We ran r2SCAN on a near-interface O vacancy complexed with 2 H atoms at a-Al2O3/β-Ga2O3(-201) (depth in a-Al2O3 = 0.7 Å, relative to interface 2) (remark: one site in one model; a metastable level in HSE06; the passivant doesn't stay bonded at the defect; its depth differs with its charge; the same calculation in HSE06 missed its lab check) and found that its (+4/+3) trap energy level above the β-Ga2O3 valence band (ET − EV) is 2.65 eV and its (+3/+2) trap energy level above the β-Ga2O3 valence band (ET − EV) is 1.49 eV.